At the DFT (r2SCAN) level, intermetallic Y2MgPd3Al4 in P-4m2 shows a reflectivity at 450 nm of 40 %, a reflectivity at 550 nm of 57 %, a reflectivity at 633 nm of 69 % and a reflectivity at 650 nm of 70 %.
At the DFT (r2SCAN) level, intermetallic Rh3IrIn4 in P4/mmm shows a reflectivity at 450 nm of 45 %, a reflectivity at 550 nm of 47 %, a reflectivity at 633 nm of 49 % and a reflectivity at 650 nm of 50 %.
At the DFT (r2SCAN) level, half-Heusler PdTiSb shows a reflectivity at 450 nm of 48 %, a reflectivity at 550 nm of 46 %, a reflectivity at 633 nm of 44 % and a reflectivity at 650 nm of 44 %.
At the DFT (r2SCAN) level, intermetallic LaAu5In in I-4m2 shows a reflectivity at 450 nm of 53 %, a reflectivity at 550 nm of 61 %, a reflectivity at 633 nm of 63 % and a reflectivity at 650 nm of 61 %.
At the DFT (r2SCAN) level, Ag3Te2Se in Immm shows a reflectivity at 450 nm of 3 %, a reflectivity at 550 nm of 85 %, a reflectivity at 633 nm of 91 % and a reflectivity at 650 nm of 92 %.
According to DFT (r2SCAN), intermetallic Pd2AuGa8 in C2/m has a reflectivity at 450 nm of 70 %, a reflectivity at 550 nm of 71 %, a reflectivity at 633 nm of 71 % and a reflectivity at 650 nm of 70 %.
According to DFT (r2SCAN), intermetallic Nb6Ir7Al16 in Fm-3m has a reflectivity at 450 nm of 51 %, a reflectivity at 550 nm of 56 %, a reflectivity at 633 nm of 52 % and a reflectivity at 650 nm of 52 %.
At the DFT (r2SCAN) level, CaRh2Si2 (calcium rhodium silicide) in I4/mmm shows a reflectivity at 450 nm of 40 %, a reflectivity at 550 nm of 50 %, a reflectivity at 633 nm of 52 % and a reflectivity at 650 nm of 54 %.
At the DFT (r2SCAN) level, Dy4Ir7Ge6 in Im-3m shows a reflectivity at 450 nm of 50 %, a reflectivity at 550 nm of 52 %, a reflectivity at 633 nm of 48 % and a reflectivity at 650 nm of 47 %.
At the r2SCAN+rVV10 level, CaRhSb2 (calcium rhodium antimonide) in R3m shows a reflectivity at 450 nm of 50 %, a reflectivity at 550 nm of 42 %, a reflectivity at 633 nm of 46 % and a reflectivity at 650 nm of 47 %.
At the DFT (r2SCAN) level, Er2Mo2C3 in C2/m shows a reflectivity at 450 nm of 37 %, a reflectivity at 550 nm of 45 %, a reflectivity at 633 nm of 50 % and a reflectivity at 650 nm of 50 %.
At the DFT (r2SCAN) level, WNiPt in Imm2 shows a reflectivity at 450 nm of 58 %, a reflectivity at 550 nm of 58 %, a reflectivity at 633 nm of 59 % and a reflectivity at 650 nm of 59 %.
At the DFT (r2SCAN) level, CaRh2B2 in I4/mmm shows a reflectivity at 450 nm of 32 %, a reflectivity at 550 nm of 41 %, a reflectivity at 633 nm of 39 % and a reflectivity at 650 nm of 38 %.
At the DFT (r2SCAN) level, intermetallic Ag2Au8Zn in C2/m shows a reflectivity at 450 nm of 41 %, a reflectivity at 550 nm of 80 %, a reflectivity at 633 nm of 91 % and a reflectivity at 650 nm of 92 %.
According to r2SCAN+rVV10, SnLa4Sb2Te in I-4m2 has a reflectivity at 450 nm of 35 %, a reflectivity at 550 nm of 36 %, a reflectivity at 633 nm of 35 % and a reflectivity at 650 nm of 35 %.
According to DFT (r2SCAN), intermetallic Ca2Pt5Au5 in Pmmm has a reflectivity at 450 nm of 54 %, a reflectivity at 550 nm of 59 %, a reflectivity at 633 nm of 60 % and a reflectivity at 650 nm of 60 %.